Calculated properties

| compound | space group | case | method | remark | isotropic ⁵⁷Fe hyperfine coupling a [MHz] | axial ⁵⁷Fe hyperfine coupling b (A∥ = a + 2b) [MHz] |
|---|---|---|---|---|---|---|
| α-quartz O2Si | P3221 | Fe-on-Si substitution (Fe_Si), charge -2, spin 2, about C2 symmetry, nucleus: Fe with 4 O at 1.95 Å, part of the defect and with the most spin | hybrid DFT (HSE06) | transition-metal guests' couplings missed their lab check; the orbital term is left out, and may be large | -19.7 | 5.99 |
| GaInO4Zn | P2/m | Fe-on-Ga substitution (Fe_Ga), Ga and Zn ordered in rows, charge 0, spin 5/2, about Cs symmetry, nucleus: Fe with 5 O at 1.89 to 2.17 Å, part of the defect and with the most spin | r2SCAN on HSE06 geometries | transition-metal guests' couplings missed their lab check; the orbital term is left out, and may be large | -15.4 | 0.08 |
| sapphire (Al2O3) | - | Fe-on-Al substitution (Fe_Al), charge -2, spin 3/2, about C3 symmetry, nucleus: Fe with 6 O at 2.02 to 2.29 Å, part of the defect and with the most spin | DD-PBE0 on HSE06 geometries | transition-metal guests' couplings missed their lab check; the orbital term is left out, and may be large | -19.2 | 1.92 |
| wurtzite GaN | - | Fe-on-Ga substitution (Fe_Ga), charge -1, spin 2, about Cs symmetry, nucleus: Fe with 4 N at 2.03 to 2.06 Å, part of the defect and with the most spin | DD-PBE0 on HSE06 geometries | transition-metal guests' couplings missed their lab check; the orbital term is left out, and may be large | -13.8 | 5.69 |
| rutile TiO2 | P42/mnm | Fe on Ti's site, charge +2, spin 2, about Cs symmetry, nucleus: Fe with 6 O at 1.76 to 1.91 Å, part of the defect and with the most spin | PBEsol on HSE06 geometries | transition-metal guests' couplings missed their lab check; the orbital term is left out, and may be large | -10.8 | -0.62 |
| monoclinic HfO2 | P21/c | interstitial Fe, charge +2, spin 2, about Ci symmetry, nucleus: Fe with 4 O at 1.94 to 1.98 Å and 2 Hf at 2.54 Å, part of the defect and with the most spin | PBEsol on HSE06 geometries | transition-metal guests' couplings missed their lab check; the orbital term is left out, and may be large | -6.79 | -4.75 |
| β-N4Si3 | P63/m | Fe-on-Si substitution (Fe_Si), charge +1, spin 5/2, about Cs symmetry, nucleus: Fe with 4 N at 1.84 to 2.00 Å, part of the defect and with the most spin | hybrid DFT (HSE06) | transition-metal guests' couplings missed their lab check; a state with opposed spins is lower; not HSE06's ground state; the orbital term is left out, and may be large | -10.9 | -1.58 |
| diamond cubic Si | - | complex of B at a substitutional site and a Fe interstitial (B_Si–Fe_i), charge 0, spin 3/2, about C3v symmetry, nucleus: Fe with 1 B at 2.26 Å and 9 Si at 2.40 to 2.81 Å, part of the defect and with the most spin | PBEsol on HSE06 geometries | transition-metal guests' couplings missed their lab check; the orbital term is left out, and may be large | -11.6 | 1.85 |
| 4H-CSi | - | Fe interstitial (Fe_i), 4H polytype, charge +1, spin 3/2, about C3v symmetry, nucleus: Fe with 6 C at 2.08 to 2.37 Å and 6 Si at 2.15 to 2.48 Å, part of the defect and with the most spin | r2SCAN on HSE06 geometries | transition-metal guests' couplings missed their lab check; the orbital term is left out, and may be large | -12.7 | 2.88 |
| m-O2Zr | - | Fe-on-Zr substitution (Fe_Zr), charge +1, spin 5/2, about C1 symmetry, nucleus: Fe with 6 O at 1.80 to 2.22 Å, part of the defect and with the most spin | hybrid DFT (HSE06) | transition-metal guests' couplings missed their lab check; the orbital term is left out, and may be large | -10.5 | 2.50 |
| bixbyite In2O3 | Ia-3 | Fe on In's site, charge +2, spin 3/2, on the In site with 6 O at a mean 2.18 Å, about S6 symmetry, nucleus: Fe with 6 O at 1.91 Å, part of the defect and with the most spin | DD-PBE0 on HSE06 geometries | transition-metal guests' couplings missed their lab check; the orbital term is left out, and may be large | -14.5 | 0.53 |
| β-Ga2O3 | - | complex of a Fe-on-Ga substitution and a H interstitial (Fe_Ga–H_i), charge +1, spin 5/2, on the Ga site with 6 O at a mean 2.00 Å, about Cs symmetry, nucleus: Fe with 6 O at 1.92 to 2.16 Å, part of the defect and with the most spin | DD-PBE0 on HSE06 geometries | transition-metal guests' couplings missed their lab check; the orbital term is left out, and may be large | -20.4 | -0.13 |